Formula, Symmetry, System, Theory, Remark, Result
MoRu2Al, P4/mmm, -, vdW-DF3-opt1, -, density of states N(E) averaged over approximately EF ± 0.2 eV 0.590 states/eV per atom; mean Fermi speed 4.875 10⁵ m/s
Ru4YP2, P42/mnm, "(001) face, t_film = 9.4 Å", GGA-PBEsol, -, surface energy per unit area 2.53 J/m2
ordered Sc0.6In0.2Ga0.2N, Imm2, "(010) face, t_film = 9.0 Å", MS0, doubtful: it includes the strain energy of another functional's geometry, surface energy per unit area 1.01 J/m2
In3Sc2La, P4/mmm, -, MACE-MPA-0 (machine-learned potential), without LO-TO splitting, maximum zone-center phonon frequency (no LO-TO splitting) 173 1/cm
Rb5H3Cl2, C2/m, "(010) surface, 8.7 Å film", HSE12s, "doubtful: the cells may differ in a second way, such as a distortion that only some of them made, so their differences needn't come from the stated change", VBM depth below vacuum 4.25 eV
ScIn2Hf4N7, C2/m, "neutral Hf vacancy (site 1 of 2), 28-atom cell", HSE, -, density of states N(E) averaged over approximately EF ± 0.4 eV 0.136 states/eV per atom
Ti10ZnSb5, C2, -, GGA-PBEsol, "doubtful: the average over energy may be far from the value at the Fermi level itself, and can even change the other way", density of states N(E) averaged over approximately EF ± 0.4 eV 0.931 states/eV per atom
Ag5Sc4Mg, P4/mmm, "V(Ag)^0 (site 2 of 3), supercell size: 40 atoms, reference: pure elements", r²SCAN, -, ΔEf 1.24 eV